{"compound": "Mg2ZnSTe2", "space_group": "P3m1", "system": "(11-20) surface, 6.5 Å film", "method": "PET-OMAD-S (machine-learned potential)", "surface energy σ [J m-2]": 0.25}
{"compound": "K2MgH4", "space_group": "I4/mmm", "system": "under +3.6% of biaxial strain in the (001) plane", "method": "GGA-PBE", "calculated largest gap near EF [eV]": 3.435, "calculated electronic gap between occupied and empty levels [eV]": 3.435}
{"compound": "zinc-blende SiGe", "space_group": "F-43m", "system": "(110) surface, 9.8 Å film, hydrogen-capped", "method": "PW91+SOC", "ionization potential (IP) [eV]": 4.55}
{"compound": "Mo", "space_group": "Im-3m", "system": "(111) surface, 10.0 Å film", "method": "GGA-PBE", "⟨dNN⟩ [Å]": 2.586, "slab thickness between the outermost nuclei [Å]": 8.592, "smallest interatomic separation [Å]": 2.462}
{"compound": "LiAg", "system": "(110) film, about 11 Å thick, with Mn for the outermost Li", "method": "GGA-PBE", "WF [eV]": 4.15}
{"compound": "Mg2ZnO3 (magnesium zinc oxide)", "space_group": "P-3m1", "system": "Sn(Mg), +1.2% biaxial strain in the (0001) plane (cubic {111}), 1 in 8 substituted", "method": "PET-OMAD-S (machine-learned potential)", "ΔE_sub [eV]": 5.89}
{"compound": "KF (potassium fluoride)", "space_group": "Fm-3m", "system": "(001)-oriented surface, film thickness 15.9 Å", "method": "HSE06@PBE", "electron affinity (EA) [eV]": 0.64}
{"compound": "CrN (chromium nitride)", "space_group": "I4/mmm", "method": "vdW-DF", "remark": "doubtful", "DOS near EF (about ±0.4 eV) [states/eV per atom]": 0.466}
{"compound": "SrFe2As2 (strontium iron arsenide)", "space_group": "I4/mmm", "method": "GGA-PBE", "remark": "doubtful", "DOS near EF (about ±0.4 eV) [states/eV per atom]": 0.774}
{"compound": "GePb2", "space_group": "I-4m2", "system": "neutral Ge vacancy, 30-atom cell, Pb-rich", "method": "r²SCAN", "E_form [eV]": 0.67}
{"compound": "(001)-oriented Hf2TiCN2 surface", "space_group": "I4/mmm", "system": "film thickness 13.7 Å", "method": "r2SCAN+SOC", "DOS near EF (about ±0.2 eV) [states/eV per atom]": 0.276}
{"compound": "PtPdSi2 (platinum palladium silicide)", "space_group": "Pmn21", "system": "Ge(Si) (site 1 of 2), 1-in-16 replacement", "method": "optB88-vdW", "remark": "doubtful: it includes the strain energy of another functional's geometry", "ΔE_sub [eV]": 0.28}